Computed values

r2SCAN+rVV10 run on OH-covered m-HfO2(-111) with 2.3 nm⁻² on-top and 2.3 nm⁻² bridge-bonded OH, after one-for-one F-for-OH exchange of 0.8 OH nm⁻², 1.31 nm² surface cell finished: valence band edge of the top half of the slab, referenced to the vacuum level = -6.78 eV, LUMO level of the upper half of the slab relative to vacuum = -2.02 eV